DFT results

Pb5SiC2 (R3m, No. 160) | PET-OMat-S (machine-learned potential) | formation energy 0.94 eV per atom